Calculations on TaW2Mo (Immm) with HSE06 yield a density of states within about 0.4 eV of the Fermi level of 0.345 states/eV per atom.
With HSE06, we obtain for monoclinic PtGe$_2$ (platinum germanide) (P2$_1$/c) a density of states within about 0.4 eV of the Fermi level of 0.340 states/eV per atom.
Calculations on a substitutional nickel impurity at the platinum site (11-fold site) in beta-Pt$_2$Si (5.56% Ni doping) with PBEsol yield a density of states within about 0.4 eV of the Fermi level of 0.214 states/eV per atom.
With optB88-vdW, we obtain for a neutral Rh-on-Au antisite in RhAuCu2 (P4/mmm) (32-atom cell) a density of states within about 0.4 eV of the Fermi level of 1.040 states/eV per atom.